Calculations on Ni2CuAgN in P4/mmm with r2SCAN meta-GGA yield a net magnetic moment μ of 0.05 μB per atom.
Calculations on NiRhPd6 in P4/mmm with r2SCAN meta-GGA yield a mean Ni Bader volume of 11.3 Å³, a mean Rh Bader volume of 14.7 Å³ and a mean Pd Bader volume of 14.9 Å³.
Calculations on Ag(HF2)2F2 in C2/m with HSE06 hybrid DFT yield a calculated energy gap of 2.63 eV.
Calculations on Ho7PtI12 in R-3 with r2SCAN+rVV10 yield a ΔE_f of -1.49 eV atom⁻¹.